DFT results

Sr4SnPbO8 (space group C2/m)
functional: DFT-PBEsol
average electron effective mass: 0.50 mₑ

Ag2ZnCl4 (space group I-4)
functional: DFT-r2SCAN
average electron effective mass: 0.38 mₑ

As2SSe2 (space group R-3m)
functional: r²SCAN+D3(BJ)
average electron effective mass: 0.15 mₑ

Ba4FeCoO6 (space group C2/m)
functional: DFT-r2SCAN
remark: doubtful
average electron effective mass: 0.39 mₑ

Sc3InGaN5 (space group Imm2)
functional: DFT-PBEsol
remark: doubtful
average electron effective mass: 0.44 mₑ

Hg4At3Br5 (space group Cm)
functional: optB88-vdW
average electron effective mass: 0.32 mₑ

ordered SnS1.75Te0.25 (space group R3m)
functional: HISS
average electron effective mass: 0.36 mₑ

ordered Sc0.5In0.5N (space group R3m)
functional: TM
average electron effective mass: 0.18 mₑ